First-principles data

HfZrAu2 [P4mm, #99], V_Hf^{0}, 32-atom cell / r2SCAN meta-GGA / avg. 1NN radial relaxation around the defect (+ outward, − inward): -0.075 angstrom / largest host-atom relaxation distance: 0.285 angstrom
Fe5NiB6 [Amm2, #38], V_Fe^{0} (site 2 of 3), 36-atom cell / DFT (PBEsol) / avg. 1NN radial relaxation around the defect (+ outward, − inward): -0.031 angstrom / largest host-atom relaxation distance: 0.070 angstrom
SnGe3Si6 [Imm2, #44], V_Ge^{0} (site 3 of 3), 30-atom cell / r2SCAN meta-GGA (remark: doubtful: a label or description may not fit the structure that was computed) / avg. 1NN radial relaxation around the defect (+ outward, − inward): -0.485 angstrom
PdCu3 [P6_3/mmc, #194], V_Cu^{0}, 24-atom cell / r2SCAN meta-GGA / avg. 1NN radial relaxation around the defect (+ outward, − inward): -0.015 angstrom / largest host-atom relaxation distance: 0.073 angstrom
NbPt5Pd2 [I4/mmm], neutral Pt-on-Nb antisite, 32-atom cell / r2SCAN meta-GGA / avg. 1NN radial relaxation around the defect (+ outward, − inward): 0.030 angstrom / largest host-atom relaxation distance: 0.044 angstrom
CdZnGeO4 [Cm, #8], V_Ge^{0} (6-fold site), 28-atom cell / r2SCAN meta-GGA / avg. 1NN radial relaxation around the defect (+ outward, − inward): 0.315 angstrom / largest host-atom relaxation distance: 0.708 angstrom
Ba4NiO6 [R-3c, #167], V_Ni^{0}, 44-atom cell / r2SCAN meta-GGA / avg. 1NN radial relaxation around the defect (+ outward, − inward): 0.559 angstrom / largest host-atom relaxation distance: 0.577 angstrom
In3Ga4AlAs8 [Amm2, #38], Al_In^{0} (site 3 of 3), 32-atom cell / r2SCAN meta-GGA / avg. 1NN radial relaxation around the defect (+ outward, − inward): -0.127 angstrom / largest host-atom relaxation distance: 0.129 angstrom